{"formula": "trigonal Hg2 Se1 Te1", "sg": "P3m1", "case": "at the lattice parameters of Cd2SeTe", "xc": "r²SCAN", "lowest optical phonon at the zone centre (negative if imaginary) [cm⁻¹]": 14.06}